First-principles data

When lanthanum aluminum germanide [P6₃/mmc, #194] is calculated with r2SCAN, the ρλ product along the least favorable axis is 45.7 ×10⁻¹⁶ Ω m².
When Ir₂Mg₂Zn [P4/mbm, #127] is calculated with r2SCAN, the ρλ product along the least favorable axis is 22.7 ×10⁻¹⁶ Ω m² and the degree of spin polarization of the current is 1 %.